Q: What does harmonic transition-state theory on rev-vdW-DF2 give for the reaction MoCp2Cl2* + H* → MoCpCl2* + CpH* on Mo(110) (remark: this method missed its lab check on barriers; the barrier may be far too high, as the path may not begin at the reactant's lowest pose; only an estimate, as no saddle converged; further bonds break past the saddle)?
A: The lg(kf/s⁻¹) at 200 °C, site-normalised, unit coverages is 1.7, the lg(kf/s⁻¹) at 300 °C, site-normalised, unit coverages is 3.7, the lg(kf/s⁻¹) at 400 °C, site-normalised, unit coverages is 5.1 and the log10 of the reverse rate constant in s⁻¹ at 300 °C, per site at unit coverages is -14.7.

Q: What does harmonic transition-state theory on r2SCAN+rVV10//rev-vdW-DF2 give for CH3CNCH3* → CH3CNCH2* + H* on Co/Si-terminated CoSi2(110) (remark: the same calculation in rev-vdW-DF2 missed its lab check on barriers)?
A: The log10 k_fwd (s⁻¹) at 200 °C is 2.1, the log10 k_fwd (s⁻¹) at 300 °C is 3.9, the log10 k_fwd (s⁻¹) at 400 °C is 5.2 and the log10 of the reverse rate constant in s⁻¹ at 300 °C, per site at unit coverages is 5.7.

Q: What does harmonic transition-state theory on r2SCAN+rVV10//rev-vdW-DF2 give for the dissociation of adsorbed Ti(CH3CH(CH3)O)4 into adsorbed Ti(CH3CH(CH3)O)3 and adsorbed CH3CH(CH3)O on Ti5Si3(0001) with Si/Ti termination (remark: the same calculation in rev-vdW-DF2 missed its lab check on barriers; run without spin, with rev-vdW-DF2's change with spin added; the program warned about an electronic state)?
A: The log10 k_fwd (s⁻¹) at 200 °C is 8.5, the log10 k_fwd (s⁻¹) at 300 °C is 9.3, the log10 k_fwd (s⁻¹) at 400 °C is 9.8, the log10 of the reverse rate constant in s⁻¹ at 300 °C, per site at unit coverages is -6.6 and the log10 of the reactive sticking probability at 300 °C is 0.0.

Q: What does harmonic transition-state theory on RPBE//rev-vdW-DF2 give for CHCCHO* dissociation to CHCCO* + H* at the (100) surface of rhodium?
A: The log10 k_fwd (s⁻¹) at 200 °C is 9.1, the log10 k_fwd (s⁻¹) at 300 °C is 9.9, the log10 k_fwd (s⁻¹) at 400 °C is 10.6, the log10 of the reverse rate constant in s⁻¹ at 300 °C, per site at unit coverages is 5.3 and the log10 of the reactive sticking probability at 300 °C is 0.0.

Task: estimate the harmonic transition-state theory on optB88-vdW//rev-vdW-DF2 result for the reaction Ru(Me-amd)2(CO)2* + O* → Ru(Me-amd)2(CO)* + CO2* on Ru(0001) (Me-amd: N,N'-dimethylacetamidinate) (remark: the same calculation in rev-vdW-DF2 missed its lab check on barriers; the saddle is only one stage's, and another may be higher; a lower path, on which other bonds change too, may exist; the barrier may be far too high, as the path may not begin at the reactant's lowest pose; DFT didn't follow the whole path).
Answer: lg(kf/s⁻¹) at 200 °C, site-normalised, unit coverages -10.1, lg(kf/s⁻¹) at 300 °C, site-normalised, unit coverages -5.9 and lg(kf/s⁻¹) at 400 °C, site-normalised, unit coverages -3.1

Q: What does harmonic transition-state theory on optB88-vdW//rev-vdW-DF2 give for bond scission in Ir(CH2CHCH2)3* to give Ir(CH2CHCH2)2* and CH2CHCH2* on Ir(111) with a pre-existing CO adlayer of density 5.6 nm⁻² (1.61 nm² cell) (remark: the same calculation in rev-vdW-DF2 missed its lab check on clean surfaces' barriers; the barrier may be too high, as the path starts above the reactants' lowest state; no saddle was found on the path; may be too fast, as any rise to the separated fragments isn't counted)?
A: The log10 k_fwd (s⁻¹) at 200 °C is 6.9, the log10 k_fwd (s⁻¹) at 300 °C is 8.1 and the log10 k_fwd (s⁻¹) at 400 °C is 9.0.

Q: What does harmonic transition-state theory on optB88-vdW//rev-vdW-DF2 give for the reaction NH2* + O* → NH* + OH* on Al-terminated Ni2Al3(10-11) (remark: the same calculation in rev-vdW-DF2 missed its lab check on barriers)?
A: The lg(kf/s⁻¹) at 200 °C, site-normalised, unit coverages is 1.4, the lg(kf/s⁻¹) at 300 °C, site-normalised, unit coverages is 3.4, the lg(kf/s⁻¹) at 400 °C, site-normalised, unit coverages is 4.8 and the log10 of the reverse rate constant in s⁻¹ at 300 °C, per site at unit coverages is 9.3.

Task: estimate the harmonic transition-state theory on rev-vdW-DF2 result for the elementary step SiH3Cl* → SiH3* + Cl* on NiSi(111) (Ni/Si termination, PF3 precoverage 2.6 nm⁻²) (1.16 nm² cell) (remark: this method missed its lab check on clean surfaces' barriers; an adsorbed state may be short-lived).
Answer: log10 k_fwd (s⁻¹) at 200 °C 5.9, log10 k_fwd (s⁻¹) at 300 °C 6.9 and log10 k_fwd (s⁻¹) at 400 °C 7.6

Q: What does harmonic transition-state theory on optB88-vdW//rev-vdW-DF2 give for the reaction Co(CH3N(CH2)CH2CH2N(CH3)CH3)* → Co* + CH3N(CH2)CH2CH2N(CH3)CH3* on Al/Co-terminated CoAl(110) precovered with 4.4 AlCl per nm² (0.91 nm² cell) (remark: the same calculation in rev-vdW-DF2 missed its lab check on clean surfaces' barriers; a lower path may have been missed; DFT didn't follow the whole path)?
A: The log10 k_fwd (s⁻¹) at 200 °C is -1.6, the log10 k_fwd (s⁻¹) at 300 °C is 0.9, the log10 k_fwd (s⁻¹) at 400 °C is 2.7 and the log10 of the reverse rate constant in s⁻¹ at 300 °C, per site at unit coverages is 2.9.

Task: estimate the harmonic transition-state theory on rev-vdW-DF2 result for the reaction AlH(CH3)2* → AlH(CH3)* + CH3* on Al-terminated RuAl(100) precovered with 1.9 dmbd per nm² (1.61 nm² cell, dmbd: 2,3-dimethylbutadiene) (remark: this method missed its lab check on clean surfaces' barriers).
Answer: log10 k_fwd (s⁻¹) at 200 °C 4.5, log10 k_fwd (s⁻¹) at 300 °C 6.0, log10 k_fwd (s⁻¹) at 400 °C 7.0 and base-10 logarithm of the reaction probability per incident gas molecule at 300 °C, if not blocked by the layer 0.0

Task: estimate the harmonic transition-state theory on RPBE//rev-vdW-DF2 result for the reaction I2* → 2 I* on Si-terminated MnP-type RhSi(011) (axes b < a < c) precovered with 8.8 Cl per nm² (1.58 nm² cell) (remark: the saddle has no imaginary mode on a rigid slab; the reactant is unbound in this method, so this means little).
Answer: log10 k_fwd (s⁻¹) at 200 °C 2.6, log10 k_fwd (s⁻¹) at 300 °C 4.3 and log10 k_fwd (s⁻¹) at 400 °C 5.4

Q: What does harmonic transition-state theory on r2SCAN+rVV10//rev-vdW-DF2 give for the dissociation step *Hf(HI)(NH)I3 → *Hf(NH)I3 + *HI on the (100) facet of HfN terminated by both Hf and N (remark: the same calculation in rev-vdW-DF2 missed its lab check on barriers; freeing the products takes more than this barrier; a reactant or product has no intact minimum)?
A: The log10 k_fwd (s⁻¹) at 200 °C is 10.0, the log10 k_fwd (s⁻¹) at 300 °C is 10.5 and the log10 k_fwd (s⁻¹) at 400 °C is 10.8.

Task: estimate the harmonic transition-state theory on rev-vdW-DF2 result for the reaction Al(CH3)2Cl* → Al(CH3)2* + Cl* on Al-terminated θ-CuAl2(001) precovered with 2.2 dmap per nm² (1.83 nm² cell, dmap: 1-dimethylamino-2-propoxide) (remark: this method missed its lab check on clean surfaces' barriers; the surface itself rearranges; getting through the layer probably has a higher barrier; may be too fast, as any rise to the separated fragments isn't counted).
Answer: log10 k_fwd (s⁻¹) at 200 °C 7.5, log10 k_fwd (s⁻¹) at 300 °C 8.3, log10 k_fwd (s⁻¹) at 400 °C 8.8 and base-10 logarithm of the reaction probability per incident gas molecule at 300 °C, if not blocked by the layer 0.0

Q: What does harmonic transition-state theory on optB88-vdW//rev-vdW-DF2 give for the reaction SiH3CH3* → CH3* + SiH3* on Si-terminated tetragonal MoSi2(112) precovered with 2.4 (CH3)3CN per nm² (1.65 nm² cell) (remark: the same calculation in rev-vdW-DF2 missed its lab check on clean surfaces' barriers; a structure isn't fully relaxed; the barrier may be too low, as DFT didn't follow the whole path)?
A: The log10 k_fwd (s⁻¹) at 200 °C is -6.7, the log10 k_fwd (s⁻¹) at 300 °C is -3.3, the log10 k_fwd (s⁻¹) at 400 °C is -0.9, the log10 of the reverse rate constant in s⁻¹ at 300 °C, per site at unit coverages is -4.5 and the base-10 logarithm of the reaction probability per incident gas molecule at 300 °C, if not blocked by the layer is -14.9.

Task: estimate the harmonic transition-state theory on rev-vdW-DF2 result for the reaction CHOH* → COH* + H* on Al-terminated D023-ZrAl3(110) (remark: this method missed its lab check on barriers).
Answer: log10 k_fwd (s⁻¹) at 200 °C 2.7, log10 k_fwd (s⁻¹) at 300 °C 4.4, log10 k_fwd (s⁻¹) at 400 °C 5.7 and log10 of the reverse rate constant in s⁻¹ at 300 °C, per site at unit coverages 8.0

Q: What does harmonic transition-state theory on rev-vdW-DF2 give for the reaction Al(N(CH3)2)(EtCp)* → Al(N(CH3)2)* + (EtCp)* on Al/Ni-terminated NiAl(110) (remark: this method missed its lab check on barriers; no saddle was found on the path)?
A: The log10 k_fwd (s⁻¹) at 200 °C is 4.4, the log10 k_fwd (s⁻¹) at 300 °C is 6.2, the log10 k_fwd (s⁻¹) at 400 °C is 7.5 and the log10 of the reverse rate constant in s⁻¹ at 300 °C, per site at unit coverages is 11.0.